Computed values

HgPbSeTe in P4mm by DFT (PBEsol) (remark: doubtful) → D(E) averaged from about 0.2 eV below to about 0.2 eV above E_F 0.404 states/eV per atom
ordered Sn0.4Ge0.3Si0.3 in Imm2, (001) plane strained biaxially by -3% by GFN1-xTB (tight binding) → total energy per atom referenced to zero strain 12.11 meV/atom, mean in-plane stress σ_∥ (positive = tensile) -2.319 GPa